Simulation summary

zircon (ZrSiO4), O monovacancy, charge -1, spin 1/2, about Cs symmetry, nucleus: Si with 3 O at 1.68 to 1.69 Å, 3.25 Å from the atom with the most spin | HSE06 hybrid DFT (remark: the isotropic part lacks core polarization) | principal ²⁹Si hyperfine value (smallest in size) 45.9 MHz | principal ²⁹Si hyperfine value (middle in size) 50.9 MHz | principal ²⁹Si hyperfine value (largest in size) 54.6 MHz
diamond cubic silicon, lattice vacancy complexed with a substitutional As atom, charge 0, spin 1/2, about Cs symmetry, nucleus: Si with 4 Si at 2.35 to 2.36 Å, 3.83 Å from the atom with the most spin, mean of 2 alike | HSE06 hybrid DFT (remark: the isotropic part lacks core polarization) | principal ²⁹Si hyperfine value (smallest in size) -23.2 MHz | principal ²⁹Si hyperfine value (middle in size) -24.1 MHz | principal ²⁹Si hyperfine value (largest in size) -38.0 MHz
beta-silicon nitride, native Si interstitial, charge -3, spin 1/2, about C3h symmetry, nucleus: Si with 3 Si at 2.34 Å, part of the defect and with the most spin | HSE06 hybrid DFT (remark: the isotropic part lacks core polarization) | principal ²⁹Si hyperfine value (smallest in size) 26.6 MHz | principal ²⁹Si hyperfine value (middle in size) 26.6 MHz | principal ²⁹Si hyperfine value (largest in size) -186 MHz
4H-silicon carbide, O interstitial complexed with a substitutional B impurity at the C site, 4H polytype, charge 0, spin 1/2, on the hexagonal site of C, about Cs symmetry, nucleus: Si with 3 C at 1.87 to 1.89 Å and 1 B at 1.89 Å, 1.89 Å from the atom with the most spin, mean of 2 alike | HSE06 hybrid DFT (remark: this charge is never the stable one; the isotropic part lacks core polarization) | principal ²⁹Si hyperfine value (smallest in size) 17.9 MHz | principal ²⁹Si hyperfine value (middle in size) 19.4 MHz | principal ²⁹Si hyperfine value (largest in size) 22.0 MHz
zinc-blende SiGe, Si monovacancy complexed with a substitutional P impurity at the Ge site, an ordered alloy, charge -2, spin 1/2, about Cs symmetry, nucleus: Si with 4 Ge at 2.40 to 2.44 Å, 4.44 Å from the atom with the most spin, mean of 2 alike | HSE06 hybrid DFT (remark: rough, as it's sensitive to the k-mesh; the isotropic part lacks core polarization) | principal ²⁹Si hyperfine value (smallest in size) -8.98 MHz | principal ²⁹Si hyperfine value (middle in size) -9.03 MHz | principal ²⁹Si hyperfine value (largest in size) -14.1 MHz
alpha-quartz SiO2 in P3221, C on Si's site next to interstitial H, charge 0, spin 1/2, about C1 symmetry, nucleus: Si with 4 O at 1.60 to 1.65 Å, 2.67 Å from the atom with the most spin | HSE06 hybrid DFT (remark: this charge is never the stable one; the isotropic part lacks core polarization) | principal ²⁹Si hyperfine value (smallest in size) -13.1 MHz | principal ²⁹Si hyperfine value (middle in size) -13.3 MHz | principal ²⁹Si hyperfine value (largest in size) -18.9 MHz
sinoite (disilicon dinitride oxide), N monovacancy complexed with a substitutional B impurity at the Si site, charge -1, spin 1/2, about C1 symmetry, nucleus: Si with 1 O at 1.64 Å and 3 N at 1.71 to 1.75 Å, 4.84 Å from the atom with the most spin | HSE06 hybrid DFT (remark: this charge is never the stable one; the isotropic part lacks core polarization) | principal ²⁹Si hyperfine value (smallest in size) -23.6 MHz | principal ²⁹Si hyperfine value (middle in size) -23.8 MHz | principal ²⁹Si hyperfine value (largest in size) -28.8 MHz
monoclinic gallium(III) oxide, native O interstitial complexed with a substitutional Si impurity at the Ga site, charge 0, spin 1/2, on the Ga site with 4 O at a mean 1.84 Å, about C1 symmetry, nucleus: Si with 5 O at 1.69 to 1.76 Å, part of the defect, 1.7 Å from the atom with the most spin | HSE06 hybrid DFT (remark: this charge is never the stable one; the isotropic part lacks core polarization) | principal ²⁹Si hyperfine value (smallest in size) 34.1 MHz | principal ²⁹Si hyperfine value (middle in size) 37.4 MHz | principal ²⁹Si hyperfine value (largest in size) 39.3 MHz